LDA+SOC run on SnGe2SeTe2 in P3m1 (remark: doubtful: it includes the strain energy of another functional's geometry) finished: formation enthalpy = -0.18 eV per atom